First-principles data

Q: What does r2SCAN+rVV10 give for the etch step *WOF + *F → WOF2(g) (the W is an adatom, and takes F from the terrace) on W(110) with 3.5 F per nm² on its terrace (1.13 nm² cell)?
A: The W-F separation at the saddle point (bond formed in the reaction) is 2.78 Å, the r(W-F) at the TS, bond broken is 3.28 Å and the lower bound on the imaginary-mode wavenumber of the transition state is 82 cm^-1.